Calculated properties

gaseous Ga(NH2), name: amidogallium / PBE0-D3(BJ)//ωB97X-D3(BJ) (remark: not checked against measurements) / first adiabatic ionization energy 8.45 eV
gaseous RhOI, name: iodooxorhodium / CCSD(T)//ωB97X-D3(BJ) (remark: not checked against measurements; a ground state's spin is unsure) / first adiabatic ionization energy 9.13 eV
gaseous CHCHO / ωB97M-V//ωB97X-D3(BJ) (remark: not checked against measurements; a species has a lower, rearranged form) / adiabatic IP (cation undergoes rearrangement) 6.33 eV
gaseous Mo(NtBu)(NMe2), name: (tert-butylimido)(dimethylamido)molybdenum / r²SCAN-D4//ωB97X-D3(BJ) (remark: not checked against measurements; a ground state's spin is unsure) / first adiabatic ionization energy 6.15 eV
gaseous Rh(NMe3), name: (trimethylamine)rhodium / ωB97M-V//ωB97X-D3(BJ) (remark: not checked against measurements; a ground state's spin is unsure) / first adiabatic ionization energy 5.66 eV
gaseous tBuCHO, name: 2,2-dimethylpropanal / r²SCAN-D4//ωB97X-D3(BJ) / first adiabatic ionization energy 9.01 eV
gaseous Re(OH)3, name: trihydroxorhenium / ωB97M-V//ωB97X-D3(BJ) (remark: not checked against measurements; a ground state's spin is unsure) / first adiabatic ionization energy 7.57 eV
gaseous CH2OH, name: hydroxymethyl radical / PBE0-D3(BJ)//ωB97X-D3(BJ) / first adiabatic ionization energy 7.65 eV